compound & case & theory & remark & net growth per cycle of hafnium at a deposition temperature of 100 °C [atoms/nm²] & net growth per cycle of silicon at a deposition temperature of 100 °C [atoms/nm²] & net growth per cycle of hafnium at a deposition temperature of 200 °C [atoms/nm²] & net growth per cycle of silicon at a deposition temperature of 200 °C [atoms/nm²] & net growth per cycle of hafnium at a deposition temperature of 300 °C [atoms/nm²] & net growth per cycle of silicon at a deposition temperature of 300 °C [atoms/nm²] \\
\hline
thermal HfSi ALD (HfF$_4$ → SiH$_3$Cl) on the Si-terminated (210) face of HfSi (axis convention b < c < a) & doses: 10 Pa for 2 s then 100 Pa for 10 s, with 5 s purges & a mean-field microkinetic model on optB88-vdW//rev-vdW-DF2 (worse than guessing on published processes) & this model missed its lab check; some by-products' volatility is assumed; no growth of HfSi; that may be false, as this functional puts deposition too far uphill & 0.00 & 0.00 & 0.00 & 0.00 & 0.00 & 0.00 \\